First-principles data

Calculations on In4Al3GaP4As4 [P1] with r2SCAN+D3(BJ) (remark: doubtful: it includes the strain energy of another functional's geometry) yield a ΔE_mix vs. I212121 InGaPAs and I212121 InAlPAs of 0.569 meV per atom.